Calculated properties

[r²SCAN+rVV10] C6H12BO4N2Br (space group P1, #1): enthalpy of formation = -0.61 eV atom⁻¹
[r²SCAN shifted to the HSE06 gap] BeBaAsH (space group P4/nmm, #129): n_o(589 nm) = 3.11, refractive index n_c at 589 nm = 2.95
[r²SCAN] Al4GaMo (space group Cmc2_1, #36): d_NN(Al–Al) = 2.69 Å, nearest-neighbour bond length d(Ga–Al) = 2.69 Å, nearest-neighbour bond length d(Mo–Al) = 2.71 Å
[r²SCAN] Ca2Au3Si (space group Cm): bulk elastic modulus = 77 GPa